Simulation summary

[r2SCAN+rVV10] 1T-HfTe2 (space group P-3m1), Pt substituting for Hf, 1 in 9: substitution energy E_sub = 2.6 eV
[SevenNet-0 (machine-learned potential)] La2PdCu3Sn4 (space group C222), Sb substituting for Sn (site 2 of 3), 1 in 12: substitution energy E_sub = 0.0 eV
[r2SCAN+rVV10] MnRh4NiGa2 (space group P4/mmm), Fe substituting for Ni, 1 in 4: substitution energy E_sub = -0.8 eV
[LDA] Ag2 Ba1 Bi2 (space group P-1, No. 2), Zn-on-Ag substitution (ZnAg) (6-fold site), 1 in 12 (remark: doubtful: it includes the strain energy of another functional's geometry): substitution energy E_sub = -0.1 eV
[OFR2] Ti5Se4 (space group I4/m), Zr substituting for Ti (7-fold site), 1 in 15 (remark: doubtful: it includes the strain energy of another functional's geometry): substitution energy E_sub = 0.0 eV
[optB88-vdW] S7 Ta1 Te1 W3 (space group P1, No. 1), I-on-S substitution (IS) (site 3 of 7), 1 in 14 (remark: doubtful: it includes the strain energy of another functional's geometry): substitution energy E_sub = 0.8 eV
[SevenNet-0 (machine-learned potential)] ZrCuGe2 (space group P4/nmm), Ni substituting for Cu, 1 in 8: substitution energy E_sub = -0.6 eV
[r2SCAN] CeNiAs (space group P-6m2), Al substituting for As, 1 in 8 (remark: doubtful: it includes the strain energy of another functional's geometry): substitution energy E_sub = 2.4 eV